At the PBEsol (partly with r2SCAN force constants) + T-matrix and Boltzmann transport level, W$_{Si}$ in 4H-carborundum (polytype 4H, cubic (k) Si site, charge state +2, N$_{def}$ = 1E20 cm^-3, direction-averaged, carrier scattering of phonons omitted) (remark: the same calculation in r2SCAN missed its lab check on dopants that give free carriers; from a small supercell, whose images affect the defect strongly) shows a lattice thermal conductivity at 300 K (with only the defect's mass change) of 135 W/(m K).
According to HSE06 (partly with r2SCAN force constants) + T-matrix and Boltzmann transport, Cl on C's site in C (Fd-3m) (charge -1, 2 unpaired electrons, no free-carrier scattering) (remark: the same calculation in r2SCAN missed its lab check on dopants that give free carriers; leaves out scattering by the defect's spin or reorientation; rough, as it's largely extrapolated to long waves; from a small supercell, whose images affect the defect strongly) has a lattice thermal conductivity at 300 K (1e21 defects/cm³) of 236 W/(m K).
According to HSE06 (partly with r2SCAN force constants) + Boltzmann transport (3- and 4-phonon scattering), c-boron nitride (remark: only informally compared with measurements) has a lattice thermal conductivity at 300 K (isotopically pure) of 2010 W/(m K).
At the PBEsol (partly with r2SCAN force constants) + T-matrix and Boltzmann transport level, Sn on Ga's site in wurtzite GaN (P63mc) (charge +1, no free-carrier scattering, 1e20 defects/cm³) (remark: the same calculation in r2SCAN missed its lab check on dopants that give free carriers; the defect's scattering is probably a little low) shows a lattice thermal conductivity at 300 K (perpendicular to c) of 153 W/(m K) and a lattice thermal conductivity at 300 K (along c) of 150 W/(m K).
According to HSE06 (partly with r2SCAN force constants) + T-matrix and Boltzmann transport, P$_{Mg}$ in magnesium monoxide (charge +3, defect conc. 1E20 cm-3, w/o free-carrier scattering) (remark: the same calculation in r2SCAN missed its lab check on dopants that give free carriers; the defect's scattering is probably a little low) has a lattice thermal conductivity at 300 K (with only the defect's force-constant change) of 43.3 W/(m K).
At the r2SCAN + T-matrix and Boltzmann transport level, Au$_{In}$ in indium monophosphide (charge-neutral, N↑ − N↓ = 2) (remark: this method missed its lab check; leaves out scattering by the defect's spin or reorientation; sensitive to a small gap between the defect's levels) shows a lattice thermal conductivity at 300 K (1e17 defects/cm³) of 63.2 W/(m K), a lattice thermal conductivity at 300 K (1e18 defects/cm³) of 56.0 W/(m K), a lattice thermal conductivity at 300 K (1e19 defects/cm³) of 34.0 W/(m K) and a lattice thermal conductivity at 300 K (1e20 defects/cm³) of 12.8 W/(m K).
At the r2SCAN + T-matrix and Boltzmann transport level, F on As's site in zinc-blende GaAs (F-43m) (neutral, F relaxed off the site, like an interstitial beside a vacancy) (remark: this method missed its lab check) shows a lattice thermal conductivity at 300 K (1e17 defects/cm³) of 42.5 W/(m K), a lattice thermal conductivity at 300 K (1e18 defects/cm³) of 41.8 W/(m K), a lattice thermal conductivity at 300 K (1e19 defects/cm³) of 36.3 W/(m K), a lattice thermal conductivity at 300 K (1e20 defects/cm³) of 19.6 W/(m K) and a lattice thermal conductivity at 300 K (1e21 defects/cm³) of 7.08 W/(m K).
At the HSE06 (partly with r2SCAN force constants) + T-matrix and Boltzmann transport level, Ge$_{Ga}$ in monoclinic gallium sesquioxide (tetrahedral Ga position, defect charge +1, defect conc. 1E20/cm³, carrier–phonon scattering omitted, directional avg.) (remark: the same calculation in r2SCAN missed its lab check on dopants that give free carriers; the defect's scattering is probably a little low) shows a lattice thermal conductivity at 300 K (free paths limited by boundaries to 20 nm) of 5.47 W/(m K), a lattice thermal conductivity at 300 K (free paths limited by boundaries to 100 nm) of 8.75 W/(m K) and a lattice thermal conductivity at 300 K (free paths limited by boundaries to 1000 nm) of 13.1 W/(m K).
According to PBEsol (partly with r2SCAN force constants) + T-matrix and Boltzmann transport, Mn$_{Al}$ in aluminium nitride (charge state +2, 2 unpaired electrons, free-carrier scattering neglected, directionally averaged) (remark: the same calculation in r2SCAN missed its lab check on dopants that give free carriers; the defect's scattering is probably a little low; leaves out scattering by the defect's spin or reorientation) has a lattice thermal conductivity at 300 K (1e17 defects/cm³) of 312 W/(m K), a lattice thermal conductivity at 300 K (1e18 defects/cm³) of 309 W/(m K), a lattice thermal conductivity at 300 K (1e19 defects/cm³) of 280 W/(m K), a lattice thermal conductivity at 300 K (1e20 defects/cm³) of 172 W/(m K) and a lattice thermal conductivity at 300 K (1e21 defects/cm³) of 67.5 W/(m K).
At the PBEsol (partly with r2SCAN force constants) + T-matrix and Boltzmann transport level, N$_{O}$ in IGZO (R3m, rhombohedral) (ordered model, neutral defect with 1 unpaired electron, O site with 3 Ga and 1 Zn nearest neighbors, defect density 1e20 cm⁻³, orientational average) (remark: the same calculation in r2SCAN missed its lab check; leaves out scattering by the defect's spin or reorientation; the real, disordered material conducts heat much less well) shows a lattice thermal conductivity at 300 K (with only the defect's mass change) of 23.2 W/(m K) and a lattice thermal conductivity at 300 K (with only the defect's force-constant change) of 22.4 W/(m K).
At the PBEsol (partly with r2SCAN force constants) + T-matrix and Boltzmann transport level, B$_{P}$ in gallium monophosphide (charge -2, defect conc. 1E20 cm-3, w/o free-carrier scattering) (remark: the same calculation in r2SCAN missed its lab check on dopants that give free carriers; the defect's scattering is probably a little low) shows a lattice thermal conductivity at 300 K (with only the defect's force-constant change) of 71.5 W/(m K).
At the PBEsol (partly with r2SCAN force constants) + T-matrix and Boltzmann transport level, Rh$_{Al}$ in α-aluminum(III) oxide (neutral charge state, defect density 1×10²⁰ cm⁻³) (remark: the same calculation in r2SCAN missed its lab check) shows a lattice thermal conductivity at 300 K (perpendicular to c) of 29.3 W/(m K) and a lattice thermal conductivity at 300 K (along c) of 29.3 W/(m K).